Q: What does transition-state theory on rev-vdW-DF2//r2SCAN+rVV10 give for the reaction B2H6 → B2H6* (in which its B-H bond parts) on amorphous Al2O3 film surface with an areal OH density of 7.2/nm² (1.11 nm² cell, gas at 10 Pa) (remark: this method missed its lab check on sticking probabilities; includes a surface proton's move; one patch of a glass that a learned potential made; other bonds change too; the product can fall back, so it assumes a further step that takes 1 s; the slab has a lower form; with estimated vibrations)?
A: The log10 of the net rate per site in s⁻¹ at 150 °C, ignoring competing reactions is -1.7, the log10 of the net rate per site in s⁻¹ at 250 °C, ignoring competing reactions is -3.8, the log10 of the net rate per site in s⁻¹ at 350 °C, ignoring competing reactions is -5.1 and the log10 of the net rate per site in s⁻¹ at 450 °C, ignoring competing reactions is -6.1.

Task: estimate the transition-state theory on rev-vdW-DF2//r2SCAN+rVV10 result for the reaction SiHCl3 → SiHCl2* + Cl* (opening one of the surface's Si-O bonds) on dehydrated a-SiO2 (1.4 free OH nm⁻², strained and exposed Si) (1.45 nm² cell, gas at 10 Pa) (remark: this method missed its lab check on sticking probabilities; one patch of a glass that a learned potential made; the product can fall back, so it assumes a further step that takes 1 s; the slab has a lower form).
Answer: log10 of the net rate per site in s⁻¹ at 150 °C, ignoring competing reactions 0.6, log10 of the net rate per site in s⁻¹ at 250 °C, ignoring competing reactions -1.7, log10 of the net rate per site in s⁻¹ at 350 °C, ignoring competing reactions -3.5 and log10 of the net rate per site in s⁻¹ at 450 °C, ignoring competing reactions -4.8

Q: What does transition-state theory on optB88-vdW//r2SCAN+rVV10 give for the reaction [S]* + Ru(EtCp)2 → EtCp* + [S]Ru(EtCp) (Ru(EtCp)2 = bis(ethylcyclopentadienyl)ruthenium) at a full inhibitor layer of benzenethiol (bound by PhSH → C6H5* + S* + ½ H2; 1.9 per nm²) on clean Ru(0001) (1.57 nm² cell, gas at 10 Pa) (remark: not checked against measurements; from a constrained structure, not a true saddle; the separated products may be too high; with estimated vibrations)?
A: The log10 of the net rate per site in s⁻¹ at 150 °C, ignoring competing reactions is -46.0, the log10 of the net rate per site in s⁻¹ at 250 °C, ignoring competing reactions is -36.7 and the log10 of the net rate per site in s⁻¹ at 350 °C, ignoring competing reactions is -30.3.

Task: estimate the transition-state theory on optB88-vdW//r2SCAN+rVV10 result for the reaction Si-H* + aniline → Si-NHPh* + H2 on β-Si3N4(0001) with 6.0 Si-H/nm² and 6.0 NH/nm² (1.50 nm² cell, gas at 10 Pa) (remark: r2SCAN+rVV10 missed its lab check on sticking probabilities).
Answer: log10 of the net rate per site in s⁻¹ at 150 °C, ignoring competing reactions -19.5, log10 of the net rate per site in s⁻¹ at 250 °C, ignoring competing reactions -15.9, log10 of the net rate per site in s⁻¹ at 350 °C, ignoring competing reactions -13.5 and log10 of the net rate per site in s⁻¹ at 450 °C, ignoring competing reactions -11.7

Task: estimate the transition-state theory on HSE06-D3(BJ)//r2SCAN+rVV10 result for the reaction O-H* + HfCp(NMe2)3 → O-Hf(C5H5)(NMe2)2* + HNMe2 (HfCp(NMe2)3 = (cyclopentadienyl)tris(dimethylamido)hafnium) at a full inhibitor layer of pivalic acid (bound by tBuCOOH + OH* → C5H9O2* + H2O; 3.3 per nm²) on amorphous HfO2 film surface with an areal OH density of 6.7/nm² (1.19 nm² cell, gas at 10 Pa) (remark: not checked against measurements; a surface atom is drawn up, over an unknown barrier; an unconfirmed saddle; one patch of a glass that a learned potential made; with estimated vibrations).
Answer: log10 of the net rate per site in s⁻¹ at 150 °C, ignoring competing reactions -31.7, log10 of the net rate per site in s⁻¹ at 250 °C, ignoring competing reactions -27.0 and log10 of the net rate per site in s⁻¹ at 350 °C, ignoring competing reactions -23.8

Q: What does transition-state theory on rev-vdW-DF2//r2SCAN+rVV10 give for the reaction [Cl]* + Hf(NMe2)4 → NMe2* + [Cl]Hf(NMe2)3 (Hf(NMe2)4 = tetrakis(dimethylamido)hafnium) at a full inhibitor layer of chlorotrimethylsilane (bound by SiMe3Cl → SiC3H9* + Cl*; 2.0 per nm²) on bare W(110) (1.48 nm² cell, gas at 10 Pa) (remark: not checked against measurements; from a constrained structure, not a true saddle; with estimated vibrations)?
A: The log10 of the net rate per site in s⁻¹ at 150 °C, ignoring competing reactions is -13.2, the log10 of the net rate per site in s⁻¹ at 250 °C, ignoring competing reactions is -12.0 and the log10 of the net rate per site in s⁻¹ at 350 °C, ignoring competing reactions is -11.1.

Task: estimate the transition-state theory on r2SCAN+rVV10 result for the reaction MoCl5 → MoCl4* + Cl* at a full inhibitor layer of butanal (bound by butanal → C4H7O* + ½ H2; 5.9 per nm²), less one molecule per cell, on bare Mo(110) (1.54 nm² cell, gas at 10 Pa) (remark: not checked against measurements; each molecule is taken to wait as the bound ion; from a constrained structure, not a true saddle; other bonds change too; the adsorbed precursor is ionized, so this holds only at about one per cell; the inhibitors move aside, over an unknown barrier; the product can fall back, so it assumes a further step that takes 1 s; the top may be a constrained point on the way into the layer; with estimated vibrations).
Answer: log10 of the net rate per site in s⁻¹ at 250 °C, ignoring competing reactions 3.8, log10 of the net rate per site in s⁻¹ at 400 °C, ignoring competing reactions 4.1 and log10 of the net rate per site in s⁻¹ at 550 °C, ignoring competing reactions 2.6